Computed values

a bilayer of H-WSeTe (Se-W-Te from the bottom) in AbA AbA stacking, sites lettered from the bottom, anions in capitals by rev-vdW-DF2 (remark: not checked against measurements; sensitive to the choice of valence shells) -> energy measured from that of the AbA BcB registry 85.13 meV per unit cell, d_int (distance between the layers' facing atomic planes) 3.948 angstrom
a bilayer of H-MoSeTe (Te-Mo-Se from the bottom) on H-MoSeTe (Se-Mo-Te from the bottom) in AbA AbA stacking, sites lettered from the bottom, anions in capitals by rev-vdW-DF2 (remark: not checked against measurements; sensitive to the choice of valence shells) -> energy measured from that of the AbA BcB registry 75.82 meV per unit cell, d_int (distance between the layers' facing atomic planes) 4.180 angstrom